DFT results

tetragonal MoNbTaW in P4mm, No. 99, (110) slab, 6.8 Å thick film; r2SCAN+SOC; work function 4.74 eV
tetragonal AuPdV in I4mm, No. 107, (110) slab, 13.6 Å thick film; DFT (r2SCAN); work function 4.37 eV
tetragonal Ru<sub>4</sub>Sc<sub>3</sub>V in P4/mmm, No. 123, (110) slab, 10.9 Å thick film; DFT (r2SCAN); work function 4.05 eV
monoclinic Ca<sub>2</sub>Ga<sub>3</sub>Ni<sub>2</sub> in C2/m, No. 12, (100) slab, 13.4 Å thick film; DFT (PBEsol); work function 3.25 eV
orthorhombic NbNiRh in Amm2, No. 38, (100) slab, 9.6 Å thick film; DFT-LDA; work function 4.74 eV
monoclinic S<sub>2</sub>Sb<sub>5</sub>Se<sub>5</sub> in C2/m, No. 12, (100) slab, 19.7 Å thick film; DFT-LDA; work function 4.68 eV
hexagonal AuPSr in P-6m2, No. 187, (11-20) slab, 10.6 Å thick film; DFT (PBEsol); work function 3.52 eV
monoclinic Cu<sub>3</sub>La<sub>3</sub>Ni in C2/m, No. 12, (100) slab, 10.0 Å thick film; vdW-DF; work function 2.49 eV
tetragonal AgAu<sub>3</sub> in I4/mmm, No. 139, (100) slab, 6.1 Å thick film; DFT (PBEsol); work function 5.02 eV
orthorhombic CoNiSi<sub>4</sub> in Pmmn, No. 59, (100) slab, 3.8 Å thick film; DFT (r2SCAN); work function 4.71 eV
rhombohedral Mo<sub>2</sub>TaW<sub>2</sub> in R-3m, No. 166, (10-11) slab, 11.2 Å thick film; DFT (r2SCAN); work function 3.72 eV
Ta3TiC3Si in Cm, (010) surface, 7.6 Å film; WC; work function 3.53 eV
tetragonal BaPPd in I4<sub>1</sub>md, No. 109, (100) slab, 4.4 Å thick film; TM; work function 2.00 eV
tetragonal magnesium silicide in P4/nmm, No. 129, (100) slab, 4.1 Å thick film; DFT (r2SCAN); work function 3.08 eV
rhombohedral Ag<sub>2</sub>GaSc<sub>4</sub>Zn in R-3m, No. 166, (11-20) slab, 11.8 Å thick film; r2SCAN+SOC; work function 3.85 eV
In2Te in P-3m1, (0001) surface, 16.6 Å film; r2SCAN+SOC; work function 3.69 eV